- CaI₆MgV [P312], +1% biaxial strain in the (0001) plane: MACE-MPA-0+D3(BJ) (machine-learned potential) volume 36.4 Å³ per atom